When Bi₃SbTe₆ [P2₁/m, monoclinic] is calculated with r2SCAN, the transverse sound velocity vt of the polycrystalline aggregate is 1.039 km/s and the Debye temperature derived from elastic moduli is 104.1 K.
We ran SevenNet-l3i5 (machine-learned potential) on Cd4SeSTe2 [I-4] and found that its transverse sound velocity vt of the polycrystalline aggregate is 1.569 km/s and its Debye temperature derived from elastic moduli is 165.6 K.
We ran HSE06 on Co6Mg3AlSi2 [Immm] and found that its transverse sound velocity vt of the polycrystalline aggregate is 4.620 km/s and its Debye temperature derived from elastic moduli is 676.2 K.
We ran r2SCAN on TaRu₃Co₂Al₄ [Amm2, orthorhombic] and found that its transverse sound velocity vt of the polycrystalline aggregate is 3.729 km/s and its Debye temperature derived from elastic moduli is 522.2 K.
We ran PET-MAD-S 1.6 (machine-learned potential) on W6Si3CN2 [P2] and found that its transverse sound velocity vt of the polycrystalline aggregate is 3.050 km/s and its Debye temperature derived from elastic moduli is 432.7 K.
We ran PET-OMat-S (machine-learned potential) on Mg₃CdAsSe₂I [P1, triclinic] and found that its transverse sound velocity vt of the polycrystalline aggregate is 1.917 km/s and its Debye temperature derived from elastic moduli is 205.4 K.
When Mg7ScRh2Ag6 [I4mm] is calculated with PET-MAD-S 1.6 (machine-learned potential), the transverse sound velocity vt of the polycrystalline aggregate is 2.426 km/s and the Debye temperature derived from elastic moduli is 311.8 K.
When Hf₂FeCo₃Ni₃ [P1, triclinic] is calculated with MACE-MPA-0 (machine-learned potential), the transverse sound velocity vt of the polycrystalline aggregate is 2.479 km/s and the Debye temperature derived from elastic moduli is 351.5 K.
We ran MACE-MPA-0 (machine-learned potential) on BaIrRhGa₅ [C2/m, monoclinic] and found that its transverse sound velocity vt of the polycrystalline aggregate is 1.850 km/s and its Debye temperature derived from elastic moduli is 223.7 K.
When Ti₂V₄Pd₃ [Fmm2, orthorhombic] is calculated with MACE-MPA-0 (machine-learned potential), the transverse sound velocity vt of the polycrystalline aggregate is 2.177 km/s and the Debye temperature derived from elastic moduli is 297.7 K.
When Hg₂Zn₈S₂Te₇Se [C2, monoclinic] is calculated with Stillinger-Weber (force field), the transverse sound velocity vt of the polycrystalline aggregate is 1.944 km/s and the Debye temperature derived from elastic moduli is 216.7 K.
When Ru₄Ir₃RhCo₂ [C2, monoclinic] is calculated with PET-OMat-S (machine-learned potential), the transverse sound velocity vt of the polycrystalline aggregate is 3.394 km/s and the Debye temperature derived from elastic moduli is 471.1 K.
When MgCdAgInS₄ [Cm, monoclinic] is calculated with PET-MAD-S 1.6 (machine-learned potential), the transverse sound velocity vt of the polycrystalline aggregate is 1.897 km/s and the Debye temperature derived from elastic moduli is 220.0 K.
When LiBaBiICl5 [P1] is calculated with PBEsol, the transverse sound velocity vt of the polycrystalline aggregate is 1.426 km/s and the Debye temperature derived from elastic moduli is 152.4 K.
We ran PET-OMat-S (machine-learned potential) on FePd₄Ni₇ [P2/m, monoclinic] and found that its transverse sound velocity vt of the polycrystalline aggregate is 2.658 km/s and its Debye temperature derived from elastic moduli is 380.9 K.
When Ba₃CaSn₂Sb₄ [C2, monoclinic] is calculated with PET-MAD-S 1.6 (machine-learned potential), the transverse sound velocity vt of the polycrystalline aggregate is 1.641 km/s and the Debye temperature derived from elastic moduli is 167.0 K.